Simulation summary

Within PBEsol on HSE06 geometries, interstitial H (charge +1; 1.2 Å into the amorphous SiO2 from the interface; nearest its centre are H at 0.0 Å, O at 1.0 Å and Si at 2.3 Å) in a stack of SiO2/Si(111) interface (remark: atoms' shifts narrowly missed their lab check; one small model of the interface; a lower structure may be missing) is found to have a defect-induced initial-state Si 2p CLS of a single atom at 3.5 Å from the centre of the defect of 0.50 eV, a change in Si 2p binding energy on introducing the defect (initial-state model, single atom, lower in value of 2 kinds of site 3.7 Å from the defect centre) of 0.46 eV and a defect-induced Si 2p XPS binding energy shift in the initial-state approximation for the one atom of the higher-valued of 2 types located 3.7 Å from the center of the defect of 0.68 eV.